Calculated properties

At the hybrid DFT (HSE06) level, the Mn2Fe3Al4(10-10) surface (P-3m1, trigonal) (7.1 Å thick film) shows a calculated VBM–CBM gap of 0.00 eV.

At the DFT (LDA) level, a film with its surfaces parallel to the (0001) planes of MnIr2Al4 (ca. 13 Å thick, in the ordered crystal's own setting) shows a work function of 4.36 eV.

According to DFT (PBEsol), ZrPd5In4 (P4/mmm, tetragonal) has a lowest optical-branch frequency at the BZ center (negative for an imaginary mode) of 38.40 cm⁻¹.

According to HISS, Pb2Sn2SeTe3 (C2/m, monoclinic) has a calculated VBM–CBM gap of 0.65 eV.

According to HISS, the TlCrOsO6(11-20) surface (P312, trigonal) (10.2 Å thick film) has an IP of 7.23 eV.

At the hybrid DFT (HSE06) level, Pd-site Li (next to 4 La and 8 Pd) in LaPd6Bi (P4/mmm, tetragonal) (1 of 24 replaced) shows a substitution energy E_sub of 0.83 eV.

At the TM level, NbAl (P4/nmm, tetragonal) shows a near-Fermi-level density of states (DOS, window half-width ≈ 0.4 eV) of 0.727 states/eV per atom.

According to hybrid DFT (HSE06), a neutral Sb antisite on the Br site (site 2 of 3) in Sr4SbBr5 (C2/m, monoclinic) (supercell size: 30 atoms, reference: pure elements) has an E_f of 3.84 eV.

At the r2SCAN+SOC level, the SrMgAuAg(11-20) surface (R3m, rhombohedral) (7.0 Å thick film) shows a work function of 3.43 eV.

At the hybrid DFT (HSE06) level, Ti-site Ta in Ti4Ir7Si6 (Im-3m, cubic) (1 of 8 replaced) shows a near-Fermi-level density of states (DOS, window half-width ≈ 0.4 eV) of 0.544 states/eV per atom.

At the hybrid DFT (HSE06) level, a neutral Si interstitial in Mg2Si (P-62m) (54-atom cell, Mg-rich) (remark: doubtful: it includes the strain energy of another functional's geometry) shows an E_f of -0.44 eV.

According to DFT (r2SCAN), MnCoGa (I4mm, tetragonal) has a net magnetic moment μ of 1.67 μB/atom.